Calculated properties

Ca5MnO6 (C2/m) was studied in HSE, where its energy of formation equals -2.8 eV per atom.

La7ScNb24O72 (P1) (no spin) was studied in r²SCAN, where its energy of formation equals -3.1 eV per atom.

The (110) face of Ba2Sc2O5 (Ima2) (on: cation) was studied in r²SCAN (remark: with the NH3 split), where its adsorption energy of NH3 on a metal or metalloid ion equals -1.63 eV.

Within the study of doping limits (r2SCAN, against HSE06's band edges), CuHg2BS4 (Pmn21) is found to have a p-type doping limit above the valence-band top of 0.34 eV and a n-type doping limit below the conduction-band bottom of 0.629 eV.

Sr3Ga2As4 (C2/c) (anion: As) was studied in r2SCAN+rVV10, where its energy of hydrolysis to AsH3 equals -0.79 eV per H₂O.

Within r²SCAN, the (111) surface of MnP-type PdSi (Pnma) (slab: large) is found to have an adsorption energy of CO by r2SCAN of -1.184 eV.

Within the RPA on a reaction (on r2SCAN's orbitals, with some energies from r2SCAN+rVV10), Y2O2(O2) (C2/m) (reaction: release_O2) (remark: with the correction of another form of a product) is found to have an energy to give off O2 by the RPA of 0.03 eV per molecule.

Within r²SCAN, K2Ag2SnSe4 (P2/c) is found to have a density of 4.75 g/cm³, an energy above competing phases of -5 meV/atom and a cohesive energy of 3.07 eV/atom. As measured, K2Ag2SnSe4 (monoclinic) has a density of 4.845 g/cm³ (single crystal, X-ray density).

Within HSE, BeHgSi2P4 (I-4) is found to have a bulk modulus in HSE06 of 94 GPa, a shear modulus in HSE06 of 59 GPa and a Young's modulus in HSE06 of 147 GPa.

Within r²SCAN, melilite-type Nd2Be2SiO7 is found to have a density of 5.45 g/cm³ and an energy above competing phases of -19 meV/atom.

Within r²SCAN, the (10-1) surface of Na2ZrS3 (C2/m) is found to have a surface energy of 0.4 J/m².

Within r²SCAN, the (0001) face of MoRu7 (P-6m2) is found to have an adsorption energy of H2O by r2SCAN of -0.72 eV, an adsorption energy of NH3 by r2SCAN of -1.12 eV and an adsorption energy of H2O less that of NH3 by r2SCAN of 0.395 eV.